Formula	System	Functional	Remark	Minimum Cl-Zn distance between adsorbate Cl and surface Zn [Å]	Minimum Zr-F distance between adsorbate Zr and surface F [Å]	Largest change in Zr–Cl bond distance upon adsorption [Å]
ZrCl4 adsorbed on fluorinated wurtzite ZnO(0001), with 5.6 bridging F per nm²	coverage 0.92 per nm², intact	r2SCAN+rVV10	the slab has an unscreened polarization field; at best metastable, as a reacted form is lower in r2SCAN+rVV10; a bond of the surface opens	2.33	2.07	0.320